pristine TiN(100), reaction C5H9O2* → C5H9O* + O* at a full inhibitor layer of pivalic acid (bound by tBuCOOH → C5H9O2* + ½ H2; 3.9 per nm²), 1.78 nm² surface unit cell by r2SCAN+rVV10 → transition-state Bader charge of the reacting Ti atom 1.94 e, transition-state Bader charge of the reacting C atom 0.66 e, transition-state Bader charge of the reacting O atom -0.95 e
bare Ru(0001), reaction C6H9* + H2O → BuCCH + OH* at a full inhibitor layer of 1-hexyne (bound by BuCCH → C6H9* + ½ H2; 6.3 per nm²), 1.57 nm² cell by optB88-vdW//r2SCAN+rVV10 (remark: r2SCAN+rVV10 missed its lab check on layers' densities and losses; a higher saddle may lie on the way; a lower path may exist) → energy barrier with respect to the adsorbed state 1.50 eV, ΔE‡ relative to the separated reactants 1.33 eV